According to HSE, K₃Er(SO₄)₃ (Pc, monoclinic) (remark: 4f levels left out) has a calculated band gap of 7.27 eV. At the HSE level, Tm₂OS₂ (P2₁/c, monoclinic) (remark: 4f levels left out) shows a calculated band gap of 3.68 eV. According to r²SCAN, RbNaSnF₆ (P3̄1c, trigonal) has an ab-plane effective electron mass of 0.72 mₑ and a m_e* along c of 0.78 mₑ. At the r²SCAN level, RbFe₂S₃ (Cmcm, orthorhombic) shows a Rb 4p electron count per atom (filled states) of 6.0, an occupied Rb 4p band centre relative to the VBM of -10.60 eV, a Fe 3d electron count per atom (filled states) of 6.4, an occupied Fe 3d band centre relative to the VBM of -3.12 eV, a S 3p electron count per atom (filled states) of 4.8 and an occupied S 3p band centre relative to the VBM of -2.88 eV. According to r²SCAN, NaPd2S3 (P-3m1) has an energy above hull (E_hull) of 25 meV atom⁻¹, an E_coh of 3.66 eV atom⁻¹ and a ρ of 4.50 g/cm3. At the r²SCAN level, La3MgNi2 (P4/mmm) shows a B_0 of 49 GPa. According to r2SCAN+U+rVV10, RbLiFe₂Br₈ (C2/m, monoclinic) has a mean atomic volume of 32.3 Å3/atom. At the HSE level, Zr2VS4 (C2/m) shows a calculated band gap of 0.00 eV.